DFT results

Mo2 Nb2 W3 [#12], (100) face, 4.9 Å thin film / GGA-PBEsol / DOS within ~0.2 eV of E$_F$ 1.351 states/eV per atom
Ni3In2Sb2 [C2/m], (001) surface, 15.4 Å film / r²SCAN / DOS within ~0.2 eV of E$_F$ 0.536 states/eV per atom
ordered Ga$_{1.5}$Al$_{0.5}$O$_3$ [#8] / GGA-PBE / a 12.38 Å / lattice parameter b 3.056 Å / unit-cell edge length c 5.825 Å
rock-salt scandium mononitride, Si substitutional on N (Si$_{N}$), sublattice concentration 1/16 / GGA-PBE / substitution energy 6.81 eV
HfSn2S5Se, sheet / r²SCAN / ionization potential (IP) 6.50 eV
Cs2 N1 O11 Os4 [#1], distant dopant pair / r²SCAN / minimum N–N separation 4.408 Å
Cu3 Pt1 [#221], (111) face, 4.3 Å thin film / DFT-LDA (remark: doubtful: it includes the strain energy of another functional's geometry) / surface energy 2.22 J m-2
ordered Sn$_{0.25}$Si$_{0.25}$Ge$_{0.5}$ [#160], In substitutional on Sn (In$_{Sn}$), sublattice concentration 1/7 / GGA-PBEsol / DOS within ~0.4 eV of E$_F$ 0.128 states/eV per atom
Mo2 Nb1 [#69], (010) face, 11.3 Å thin film / GGA-PBE (remark: doubtful: it includes the strain energy of another functional's geometry) / surface energy 2.58 J m-2
MnCo2 [P-3m1], (0001) surface, 17.8 Å film / r²SCAN (remark: doubtful) / work function φ 4.79 eV
ordered PbTe$_{0.25}$Se$_{0.75}$ [#221], Al substitutional on Pb (Al$_{Pb}$) (next to 4 Se and 2 Te), sublattice concentration 1/16 / GGA-PBEsol / calculated energy of the lowest unoccupied state relative to the highest occupied state 0.000 eV
Ga2 In1 P3 [#44], (010) face, 5.9 Å thin film / GGA-PBE (remark: doubtful: it includes the strain energy of another functional's geometry) / surface energy 0.73 J m-2
K2Au2GeSe4 [Fddd], (001) surface, 11.8 Å film / GGA-PBE / ionization potential (IP) 4.94 eV
Co3 Fe3 Ni1 Pd2 [#157] / GGA-PBEsol / DOS within ~0.4 eV of E$_F$ 1.190 states/eV per atom / spin polarisation near the Fermi level -56.75 % / largest on-site spin moment 2.615 μB / energy of mixing ΔE$_{mix}$ (reference states: FeCoPd and FeCoNi, both in space group P3m1) 10.17 meV atom⁻¹
rock-salt lithium chloride [#225] / GW (G0W0 from PBE) / calculated E$_g$ 8.86 eV; vs measured: band gap 9.5 eV (NaCl structure, approximate value)
Al1 In2 Sb3 [#119], (100) face, 9.1 Å thin film / PBE+D3(BJ) / calculated E$_g$ 0.80 eV
AuAsTe2 [P3m1], (11-20) surface, 9.4 Å film / GGA-PBE (remark: doubtful: it includes the strain energy of another functional's geometry) / surface energy 0.09 J m-2
Al1 As2 B3 P2 [#160], (11$\bar{2}$0) face, 5.1 Å thin film / PBE+D3(BJ) (remark: doubtful: it includes the strain energy of another functional's geometry) / surface energy 1.51 J m-2
Lu1 N3 Sc2 [#71], (010) face, 6.9 Å thin film / LAK / ionization potential (IP) 3.60 eV
ZrGe [P63/mmc], (10-10) surface, 13.2 Å film / GGA-PBEsol (remark: doubtful) / DOS within ~0.2 eV of E$_F$ 0.288 states/eV per atom
PbSb2O6-type strontium metaantimonate [#162] / GGA-PBEsol / static relative permittivity 9.2
S1 Sb2 Se1 Te1 [#160] / PBE+D3 / calculated E$_g$ 0.48 eV
Li1 Pd2 Sn1 [#225] / GGA-PBE / DOS within ~0.2 eV of E$_F$ 0.410 states/eV per atom / Fermi velocity averaged over the Fermi surface 8.523 10⁵ m/s
Pb4SnSe5 [I4/mmm] / PET-OMat-S (machine-learned potential) / E$_f$ -0.54 eV/atom